HSE06 hybrid DFT gives a neutral Sn monovacancy in trigonal SnGe<sub>10</sub>Si (space group P3m1) (48-atom cell) a calculated gap between filled and empty levels of 0.000 eV. mTASK predicts that Ge replacing O (next to 1 Mg and 2 Mo) in wolframite-type magnesium molybdate (1 in 16) has a calculated gap between filled and empty levels of 0.774 eV. HSE06 hybrid DFT gives rhombohedral silver indium selenide (space group R-3m) a calculated gap between filled and empty levels of 0.197 eV. HSE06 hybrid DFT predicts that a neutral F monovacancy (site 2 of 2) in monoclinic RbH<sub>4</sub>VO<sub>2</sub>F<sub>4</sub> (space group C2/c) (24-atom cell) has a calculated gap between filled and empty levels of 0.920 eV, a net spin moment of the cell of 5 μB and a largest spin moment on one atom of 2.675 μB. r2SCAN meta-GGA gives a neutral As interstitial in Ga7P3As3Sb (space group Cm) (42-atom cell) a calculated gap between filled and empty levels of 0.000 eV. GGA-PBEsol gives Se replacing P (site 2 of 2) in monoclinic Ga<sub>4</sub>NP<sub>2</sub>As (space group Cm) (1 in 8) a calculated gap between filled and empty levels of 0.000 eV. HSEsol gives a neutral Si monovacancy (site 8 of 11) in monoclinic SnSi<sub>11</sub> (space group Pm) (24-atom cell) a calculated gap between filled and empty levels of 0.000 eV. HSE06 hybrid DFT predicts that a neutral Pb vacancy (site 1 of 2) in PbSnSe2 (space group P-1) (24-atom cell) has a calculated gap between filled and empty levels of 0.000 eV.